Formula & Case & Method & Remark & net per-cycle Al growth at 300 °C [atoms/nm²] & net per-cycle Ti growth at 300 °C [atoms/nm²] \\
\hline
Al3Ti film grown by thermal ALD from successive TiBr4, Al(CH3)3 and H2 exposures, in that order, on Al-terminated Al3Ti(110) & doses: 10 Pa for 2 s then 100 Pa for 10 s then 100 Pa for 10 s, with 5 s purges & a mean-field microkinetic model on r2SCAN+rVV10//rev-vdW-DF2 (worse than guessing on published processes) & this model missed its lab check; saturation is unsure, as dense layers rebuild the surface; etching, with solid TiC favoured; that may be false, as this functional puts deposition too far uphill; the amount may depend on the film's assumed reach; the co-reactant alone keeps depositing its own metal & -9.4 & -3.1 \\